DFT results

| Crystal | Symmetry | System | Theory | Remark | Result |
|---|---|---|---|---|---|
| SnW2S4Se2 | - | two-dimensional (2D) nanosheet | DFT (r2SCAN) | doubtful | IP 5.76 eV |
| pyrite-type RuS2 | Pa-3 | (110) surface, 7.9 Å film | MS2 | - | IP 4.87 eV |
| PtZrSi2 | Cmcm | gallium dopant on a silicon site (GaSi) (3-fold site), sublattice concentration 1/36 | DFT-LDA | doubtful: it includes the strain energy of another functional's geometry | ΔE_sub 0.54 eV |
| Y3Sb2S | P-3m1 | - | r2SCAN+D3(BJ) | - | enthalpy of formation -1.71 eV atom⁻¹ |